We ran GGA-PBEsol on transport of a substitutional Ti atom with an accompanying vacancy on the Al sublattice along the Σ3 (111)[11̄0] symmetric tilt grain boundary of CsCl-prototype IrAl (remark: not checked against measurements) and found that its migration barrier (along [1-10]) is 1.82 eV, its migration barrier (along [11-2]) is 1.82 eV, its migration barrier in the easiest direction minus the bulk's is -1.76 eV and its migration barrier in the easiest direction minus the bulk's, plus the segregation energy is -0.92 eV.

When Os diffusing by the vacancy mechanism in Ag (space group Fm3̄m) (replacing silver, with a silver-site vacancy as its partner) is calculated with RPBE on r²SCAN geometries (remark: not checked against measurements), the migration barrier (in all three dimensions) is 1.38 eV, the top of the highest hop in which the guest moves (above the lowest guest-vacancy pair) is 1.38 eV and the solute-vacancy binding energy (positive if they attract) is 0.04 eV.

We ran GGA-PBEsol on diffusion of the interstitial B along the coincidence interface of tetragonal MoSi2(110) with Si-terminated 3C-SiC(111) (periodic interface cell with 4:9 surface cells, 0.1° between the lattices, SiC strain -2% × -2.3%) (remark: the same calculation in r2SCAN missed its lab check; an idealized interface) and found that its migration barrier (along [-111]) is 1.75 eV, its migration barrier (in the plane, perpendicular to [-111]) is 2.04 eV, its migration barrier in the easiest direction minus the bulk's is -0.19 eV and its migration barrier in the easiest direction minus the bulk's, plus the segregation energy is -1.58 eV.

When V_WV_Si in Si₂W (space group I4/mmm) is calculated with GGA-PBEsol (remark: the same calculation in r2SCAN missed its lab check on diffusion in compounds; a lower path may exist), the migration barrier (in the basal plane) is 3.99 eV, the migration barrier counted from the lowest metastable state on its path (in the basal plane) is 3.81 eV and the migration barrier (along c) is 5.46 eV.

When Be diffusing by the vacancy mechanism in AlCV₂ (space group P6₃/mmc) (replacing aluminum, with an aluminum-site vacancy as its partner) is calculated with r²SCAN (remark: not checked against measurements; activation energies built on it missed their lab check), the migration barrier (within the (001) plane) is 0.88 eV and the top of the highest hop in which the guest moves (above the lowest guest-vacancy pair) is 0.79 eV.

When Cr diffusing by the vacancy mechanism in AlNTi₂ (space group P6₃/mmc) (replacing aluminum, with an aluminum-site vacancy as its partner) is calculated with r²SCAN (remark: not checked against measurements; activation energies built on it missed their lab check), the migration barrier (within the (001) plane) is 0.87 eV and the top of the highest hop in which the guest moves (above the lowest guest-vacancy pair) is 0.76 eV.

When migration of the Cd interstitial in B₂Ta (space group P6/mmm) is calculated with optB86b-vdW on r²SCAN geometries (remark: not checked against measurements), the migration barrier (within the (001) plane) is 2.64 eV, the upper bound on the migration barrier (in all three dimensions) is 4.61 eV, the solution energy at the highest saddle (against bulk Cd) is 13.71 eV, the energy of the true interstitial above the lowest form, where it takes a host atom's site is 2.35 eV and the migration barrier as a true interstitial, never resting on a host atom's site is 2.29 eV.

When Mo migration by the interstitial mechanism in TaN (space group P-62m) is calculated with RPBE on r²SCAN geometries (remark: not checked against measurements; a lower path may be missing), the migration barrier (within the (001) plane) is 1.93 eV and the upper bound on the migration barrier (in all three dimensions) is 2.13 eV.

We ran r²SCAN on migration of the Cr interstitial in Ni₃Si (space group Pm3̄m) (remark: not checked against measurements) and found that its migration barrier (within the (001) plane) is 1.08 eV, its migration barrier (in all three dimensions) is 1.49 eV, its solution energy at the highest saddle (against bulk Cr) is 5.31 eV, its energy of the true interstitial above the lowest form, where it takes a host atom's site is 0.97 eV and its migration barrier as a true interstitial, never resting on a host atom's site is 0.82 eV.

We ran PBEsol on r²SCAN geometries on W diffusing by the vacancy mechanism in Al₃Ru₂ (space group I4/mmm) (replacing aluminum, with an aluminum-site vacancy as its partner) (remark: not checked against measurements; activation energies built on it missed their lab check) and found that its migration barrier (within the (001) plane) is 1.56 eV, its upper bound on the migration barrier (in all three dimensions) is 3.81 eV and its top of the highest hop in which the guest moves (above the lowest guest-vacancy pair) is 1.56 eV.

We ran GGA-PBEsol on diffusion of the interstitial F in bulk L12 Al3Sc (remark: not checked against measurements) and found that its migration barrier is 0.50 eV.

When diffusion of the pair of substitutional Pd and a vacancy on Ni sites along the Σ5 (310)[001] symmetric tilt grain boundary in CsCl-type NiAl is calculated with r²SCAN (remark: not checked against measurements; a lower path may exist), the migration barrier (along [001]) is 1.90 eV.

We ran RPBE on r²SCAN geometries on Pt diffusing by the vacancy mechanism in AlCTa₂ (space group P6₃/mmc) (replacing aluminum, with an aluminum-site vacancy as its partner) (remark: not checked against measurements; activation energies built on it missed their lab check) and found that its migration barrier (within the (001) plane) is 0.60 eV and its top of the highest hop in which the guest moves (above the lowest guest-vacancy pair) is 0.57 eV.

When diffusion of the pair of substitutional Cl and a vacancy on Al sites along the Σ5 (310)[001] symmetric tilt grain boundary in θ-CuAl2 is calculated with GGA-PBEsol (remark: not checked against measurements; a path might leave an antisite behind), the migration barrier (along [1-30]) is 2.49 eV, the migration barrier in the easiest direction minus the bulk's is 0.17 eV and the migration barrier in the easiest direction minus the bulk's, plus the segregation energy is -1.33 eV.

We ran RPBE on diffusion of the pair of substitutional F and a vacancy on N sites along the Σ3 (111)[1-10] symmetric tilt grain boundary in rock-salt TiN (remark: not checked against measurements) and found that its migration barrier (along [1-10]) is 2.64 eV, its migration barrier (along [11-2]) is 2.64 eV, its migration barrier in the easiest direction minus the bulk's is 0.02 eV and its migration barrier in the easiest direction minus the bulk's, plus the segregation energy is -0.26 eV.

We ran RPBE on diffusion of the pair of substitutional Zr and a vacancy on Ru sites in bulk CsCl-type RuAl (remark: not checked against measurements) and found that its migration barrier is 2.33 eV.

When migration of the Ge interstitial in CW (space group P6̄m2) is calculated with PBEsol on r²SCAN geometries (remark: not checked against measurements), the migration barrier (within the (001) plane) is 1.58 eV, the upper bound on the migration barrier (in all three dimensions) is 5.36 eV, the solution energy at the highest saddle (against bulk Ge) is 10.15 eV, the energy of the true interstitial above the lowest form, where it takes a host atom's site is 0.46 eV and the migration barrier as a true interstitial, never resting on a host atom's site is 4.81 eV.

When Al migration by the interstitial mechanism in NiSi2 (space group Fm-3m) is calculated with PBEsol on r²SCAN geometries (remark: not checked against measurements), the migration barrier (in all three dimensions) is 1.36 eV and the solution energy at the highest saddle (against bulk Al) is 4.53 eV.

We ran RPBE on Au migration by the vacancy mechanism in Al (space group Fm-3m) (path: the lowest for long-range travel, on Al's site, paired with a vacancy of Al) and found that its migration barrier is 0.55 eV.

We ran optB86b-vdW on r²SCAN geometries on Os migration by the vacancy mechanism in Pd2Si (space group P-62m) (on Pd's site, paired with a vacancy of Pd) (remark: not checked against measurements; activation energies built on it missed their lab check) and found that its migration barrier (along [001]) is 1.51 eV, its upper bound on the migration barrier (in all three dimensions) is 1.93 eV and its top of the highest hop in which the guest moves (above the lowest guest-vacancy pair) is 1.51 eV.

When Be diffusing by the vacancy mechanism in CNb (space group Fm3̄m) (replacing carbon, with a carbon-site vacancy as its partner) is calculated with r²SCAN (remark: not checked against measurements; sensitive to the numerical settings; activation energies built on it missed their lab check), the migration barrier (in all three dimensions) is 2.37 eV and the top of the highest hop in which the guest moves (above the lowest guest-vacancy pair) is 2.23 eV.

When Li diffusing by the vacancy mechanism in B₂Hf (space group P6/mmm) (replacing hafnium, with a hafnium-site vacancy as its partner) is calculated with r²SCAN (remark: not checked against measurements; activation energies built on it missed their lab check), the migration barrier (within the (001) plane) is 4.92 eV, the upper bound on the migration barrier (in all three dimensions) is 8.91 eV and the top of the highest hop in which the guest moves (above the lowest guest-vacancy pair) is 1.48 eV.

When migration of the Be interstitial in NV₂ (space group P3̄1m) is calculated with RPBE on r²SCAN geometries (remark: not checked against measurements), the migration barrier (within the (001) plane) is 1.72 eV, the migration barrier (in all three dimensions) is 2.08 eV and the solution energy at the highest saddle (against bulk Be) is 4.24 eV.

We ran DD-r²SCAN on Mo migration by the interstitial mechanism in wurtzite GaN (space group P63mc) (path: the lowest for long-range travel within one plane, charge +3) (remark: a change of spin could lower the barrier; a doubtful electronic state; not checked against measurements) and found that its migration barrier is 2.22 eV and its migration volume (positive if pressure raises the barrier) is 3.7 Å³.

When migration of the vanadium interstitial in rutile O₂Sn (path: the lowest for long-range travel along one line, charge +4) is calculated with r²SCAN (remark: not checked against measurements), the migration barrier is 0.59 eV and the migration volume (positive if pressure raises the barrier) is 3.2 Å³.

When migration of the As interstitial in sinoite (N₂OSi₂) (path: the lowest for long-range travel along one line, charge +1) is calculated with r²SCAN (remark: a change of spin could lower the barrier; not checked against measurements), the migration barrier is 0.57 eV.

We ran optB86b-vdW on r²SCAN geometries on Mg migration by the interstitial mechanism in TiSi2 (space group Cmcm) (axes a < c < b) (remark: not checked against measurements) and found that its migration barrier (along [100]) is 1.21 eV, its migration barrier (within the (010) plane) is 1.27 eV, its migration barrier (in all three dimensions) is 1.77 eV and its solution energy at the highest saddle (against bulk Mg) is 5.98 eV.

We ran RPBE on diffusion of the interstitial F along the (211) twin boundary in C11b MoSi2 (remark: not checked against measurements; some host atoms leave their sites in the lowest form) and found that its migration barrier (along [1-20]) is 1.09 eV, its migration barrier (along [21-5]) is 1.09 eV, its migration barrier in the easiest direction minus the bulk's is 0.80 eV and its migration barrier in the easiest direction minus the bulk's, plus the segregation energy is -2.02 eV.

We ran r²SCAN on migration of the Ge interstitial in N₅Ta₄ (space group I4/m) (remark: not checked against measurements; a lower path may be missing) and found that its migration barrier (along [001]) is 3.61 eV, its upper bound on the migration barrier (in all three dimensions) is 4.35 eV and its solution energy at the highest saddle (against bulk Ge) is 8.64 eV.

We ran PBEsol on r²SCAN geometries on Be diffusing by the vacancy mechanism in CW₂ (space group P3̄1m) (replacing tungsten, with a tungsten-site vacancy as its partner) (remark: not checked against measurements; activation energies built on it missed their lab check) and found that its migration barrier (within the (001) plane) is 2.52 eV, its upper bound on the migration barrier (in all three dimensions) is 2.83 eV and its top of the highest hop in which the guest moves (above the lowest guest-vacancy pair) is 2.37 eV.

When Pd diffusing by the vacancy mechanism in MoP (space group P6̄m2) (replacing phosphorus, with a phosphorus-site vacancy as its partner) is calculated with RPBE on r²SCAN geometries (remark: not checked against measurements; activation energies built on it missed their lab check), the migration barrier (within the (001) plane) is 1.61 eV, the upper bound on the migration barrier (in all three dimensions) is 3.60 eV and the top of the highest hop in which the guest moves (above the lowest guest-vacancy pair) is 1.18 eV.

When Zn diffusing by the vacancy mechanism in NbSi₂ (space group P6₂22) (replacing silicon, with a silicon-site vacancy as its partner) is calculated with optB86b-vdW on r²SCAN geometries (remark: not checked against measurements; activation energies built on it missed their lab check), the migration barrier (along [001]) is 0.75 eV, the upper bound on the migration barrier (in all three dimensions) is 0.78 eV and the top of the highest hop in which the guest moves (above the lowest guest-vacancy pair) is 0.75 eV.